Computed values

- NaCuSe [P4/nmm]: r2SCAN ion-clamped dielectric constant (r²SCAN) 7.16
- K12Hg2BiTe5 [R-3m]: r2SCAN ion-clamped dielectric constant (r²SCAN) 4.29